Calculated properties

| Compound | Symmetry | Method | Remark | Mixing enthalpy with respect to R-3m SrAl and R-3m SrIn [meV per atom] |
|---|---|---|---|---|
| Sr4Al3In | Pm | r2SCAN | doubtful: the cell and its end members may not have kept one structure | 8.280 |